Within DFT (PBE), the (221) surface of CeTh$_3$ in Pm$\bar{3}$m, cubic is found to have a surface energy γ of 1.3 J/m².

Within DFT (r2SCAN), the (111) surface of Ac2NiCu in Fm-3m (no spin) is found to have a surface energy γ of 0.8 J/m².

Within r2SCAN+rVV10, the (11$\bar{2}$0) surface of Ra$_2$RuH$_6$ in P6$_3$mc, hexagonal is found to have a surface energy γ of 0.8 J/m².

Within r2SCAN+rVV10, the (331) surface of ScRu$_2$Sb in Fm$\bar{3}$m, cubic is found to have a surface energy γ of 2.4 J/m².

The (001) surface of Ba$_2$Ir$_3$PtSn$_4$ in P4/nmm, tetragonal was studied in DFT (PBE), where its surface energy γ equals 0.8 J/m².

The (001) surface of Ca$_2$NdMg$_4$Ge$_4$ in C2/m, monoclinic was studied in DFT (r2SCAN), where its surface energy γ equals 0.7 J/m².

The (10$\bar{1}$1) surface of La$_2$Cu$_3$As$_3$ in P6$_3$22, hexagonal was studied in DFT (r2SCAN), where its surface energy γ equals 0.7 J/m².

Within DFT (r2SCAN), the (111) surface of IrPtSi3 in Pnma is found to have a surface energy γ of 1.5 J/m².

The (100) surface of Cs$_2$SnBrF$_5$ in I4mm, tetragonal was studied in r2SCAN+rVV10, where its surface energy γ equals 0.2 J/m².

Within r2SCAN+rVV10, the (0001) surface of Ac$_2$Th$_5$Si$_{12}$ in P6/mmm, hexagonal is found to have a surface energy γ of 0.5 J/m².

The (001) surface of Ca$_2$Ru$_3$IrSi$_4$ in P4$_2$/mcm, tetragonal (terminated at a different atomic plane) was studied in DFT (r2SCAN), where its surface energy γ equals 1.3 J/m².

Within r2SCAN+rVV10, the (001) surface of CsLiRu$_2$As$_2$ in P4mm, tetragonal is found to have a surface energy γ of 0.2 J/m².